Calculated properties

orthorhombic WSiGe (#65) was studied in LDA, where its density of states within about 0.2 eV of the Fermi level equals 0.174 states/eV per atom.

The (010) surface of WMo (Pmm2) (20.0 Å film) was studied in GGA-PBE, where its theoretical band gap equals 0.00 eV.